DFT results

Q: What does r²SCAN molecular dynamics give for a lattice N atom given an initial recoil energy in BN (hexagonal BN structure, bonded to 3 B, 192-atom cell at 0 K, at r2SCAN+rVV10's lattice, kicked about 3° off [11-20], 33° from pointing at a bonded neighbour, on a line that passes 0.1 Å from the N atom 2.5 Å ahead, one trajectory after a recoil of 32.6 eV)?
A: The displacement of the primary knock-on atom from its lattice site at 26.96 fs is 2.24 Å, the displacement of the primary knock-on atom from its lattice site at 39.43 fs is 2.66 Å, the displacement of the primary knock-on atom from its lattice site at 58.53 fs is 2.75 Å, the displacement of the primary knock-on atom from its lattice site at 87.07 fs is 2.52 Å, the displacement of the primary knock-on atom from its lattice site at 130.94 fs is 2.75 Å and the displacement of the primary knock-on atom from its lattice site at 195.63 fs is 2.82 Å.

Q: What does r²SCAN molecular dynamics give for a lattice As atom given an initial recoil energy in cubic AlAs in F-43m, #216 (one 17.2 eV recoil event along [0.75 0.4 1] in a 144-atom cell at 0 K, 4-fold coordinated by Al, launched 54° from the vector to a bonded neighbour, initial line of flight passing 1.4 Å from the As atom 3.8 Å ahead)?
A: The displacement of the primary knock-on atom from its lattice site at 6.4 fs is 0.42 Å, the displacement of the primary knock-on atom from its lattice site at 8.13 fs is 0.53 Å, the displacement of the primary knock-on atom from its lattice site at 13.45 fs is 0.87 Å, the displacement of the primary knock-on atom from its lattice site at 19.02 fs is 1.20 Å, the displacement of the primary knock-on atom from its lattice site at 26.86 fs is 1.65 Å and the displacement of the primary knock-on atom from its lattice site at 40.01 fs is 2.31 Å.

Task: estimate the r²SCAN molecular dynamics result for a recoiling W atom in WSe2 (2H polytype, bonded to 6 Se, 150-atom cell at 0 K, at r2SCAN+rVV10's lattice, kicked along [-0.32 1 -0.68 -0.47], 16° from pointing at a bonded neighbour, on a line that passes 0.7 Å from the Se atom 2.4 Å ahead, one trajectory after a recoil of 29.7 eV).
Answer: displacement of the primary knock-on atom from its lattice site at 94.43 fs 2.76 Å, displacement of the primary knock-on atom from its lattice site at 142.3 fs 3.55 Å, displacement of the primary knock-on atom from its lattice site at 209.8 fs 4.03 Å, displacement of the primary knock-on atom from its lattice site at 318.81 fs 4.00 Å, displacement of the primary knock-on atom from its lattice site at 469.8 fs 3.96 Å and displacement of the primary knock-on atom from its lattice site at 709.74 fs 3.06 Å

Q: What does r²SCAN molecular dynamics give for a lattice N atom given an initial recoil energy in Si2N2O (sinoite-type, c < b < a setting, 3-coordinated by Si, 200-atom cell, T = 0 K, PKA direction ~3° from [010], 26° from the closest bond direction, passing 0.6 Å from the N atom 2.8 Å ahead, one run, E_PKA = 27.1 eV)?
A: The displacement of the primary knock-on atom from its lattice site at 292.87 fs is 1.53 Å.

Task: estimate the r²SCAN molecular dynamics result for a lattice Al atom given an initial recoil energy in hexagonal AlN in P63mc, #186 (wurtzite (B4), 4-fold coordinated by N, 192-atom box at 0 K, initial momentum tilted about 3° from [000-1] and 69° from the bond vector toward a neighbor, with the N atom 3.1 Å ahead lying 0.2 Å off the recoil axis, one simulation with 106 eV transferred to the struck atom).
Answer: displacement of the primary knock-on atom from its lattice site at 3.27 fs 0.90 Å, displacement of the primary knock-on atom from its lattice site at 4.93 fs 1.34 Å, displacement of the primary knock-on atom from its lattice site at 7.05 fs 1.88 Å, displacement of the primary knock-on atom from its lattice site at 10.8 fs 2.45 Å, displacement of the primary knock-on atom from its lattice site at 16.19 fs 2.76 Å and displacement of the primary knock-on atom from its lattice site at 23.91 fs 3.09 Å

Task: estimate the r²SCAN molecular dynamics result for a lattice Ga atom given an initial recoil energy in hexagonal GaN in P63mc, #186 (wurtzite phase, recoil atom with 4 N bonds, 192-atom simulation cell, 0 K, recoil direction [0.78 0.11 -0.89 -1] at 52° to a bonded neighbour, trajectory missing the Ga atom 4.4 Å ahead by 1.1 Å, one trajectory, 29.7 eV recoil).
Answer: displacement of the primary knock-on atom from its lattice site at 6.21 fs 0.55 Å, displacement of the primary knock-on atom from its lattice site at 8.72 fs 0.77 Å, displacement of the primary knock-on atom from its lattice site at 11.29 fs 0.98 Å, displacement of the primary knock-on atom from its lattice site at 18.11 fs 1.51 Å, displacement of the primary knock-on atom from its lattice site at 25.56 fs 2.03 Å and displacement of the primary knock-on atom from its lattice site at 39.34 fs 2.85 Å

Q: What does r²SCAN molecular dynamics give for a lattice P atom given an initial recoil energy in cubic GaP in F-43m, #216 (PKA coordinated by 4 Ga, 144-atom supercell, 0 K, recoil direction [0.32 -0.48 1], 26° from the direction to a bonded neighbor, impact parameter 1.0 Å with the Ga atom 2.1 Å ahead, single trajectory, PKA energy 39.1 eV) (remark: may be off, as a trajectory didn't conserve energy well)?
A: The displacement of the primary knock-on atom from its lattice site at 38.16 fs is 3.69 Å, the displacement of the primary knock-on atom from its lattice site at 58.14 fs is 4.91 Å, the displacement of the primary knock-on atom from its lattice site at 88.44 fs is 5.56 Å, the displacement of the primary knock-on atom from its lattice site at 130.88 fs is 5.84 Å, the displacement of the primary knock-on atom from its lattice site at 194.32 fs is 6.25 Å and the displacement of the primary knock-on atom from its lattice site at 289.85 fs is 7.27 Å.